Computed values

[HSE06] NaSrSb in F-43m, no. 216: calculated band-gap energy = 2.22 eV
[PBE] Li5Y3Al2Si4 in Immm, no. 71: ΔEf = -0.42 eV atom⁻¹
[r²SCAN+rVV10] Rb3AuGe4 in Pmmn, no. 59: ΔEf = -0.30 eV atom⁻¹
[r2SCAN] CsZnAlP2 in I-4m2, no. 119: calculated density = 3.92 g/cc, energy above the lowest-energy combination of other phases = -41 meV/atom, cohesive energy Ec = 3.16 eV atom⁻¹
[r²SCAN+rVV10] TiTeI in C2/m, no. 12 (remark: the magnetic order is undecided): magnetization M = 0.33 Bohr magnetons per atom
[r²SCAN+rVV10] NaPt2O4 in P-1, no. 2: maximum on-site magnetic moment = 0.45 μB, volume magnetization μ0M = 0.00 T, lowest energy among non-FM spin configurations, referenced to FM = -4 meV per magnetic atom
[HSE06] LiNbN2 in Fdd2, no. 43: calculated lowest direct bandgap = 1.62 eV
[r²SCAN+rVV10] SrMnTeO6 in P312, no. 149: calculated density = 5.08 g/cc, energy above the lowest-energy combination of other phases = -65 meV/atom, cohesive energy Ec = 4.88 eV atom⁻¹
[PBE] K3VO4 in I-42m, no spin: calculated density = 2.49 g/cc, cohesive energy Ec = 4.70 eV atom⁻¹
[r2SCAN] anatase (titanium dioxide): ΔEf = -3.33 eV atom⁻¹; vs expt.: formation enthalpy -938.7 kJ/mol (anatase, 298 K)
[r2SCAN] HfFeNi2B2 in Cmmm: maximum on-site magnetic moment = 0.98 μB, volume magnetization μ0M = 0.00 T, unsigned degree of spin polarisation at EF = 0.0 %, lowest energy among non-FM spin configurations, referenced to FM = -26 meV per magnetic atom
[r2SCAN] K2C2 in I41/acd: ΔEf = 0.14 eV atom⁻¹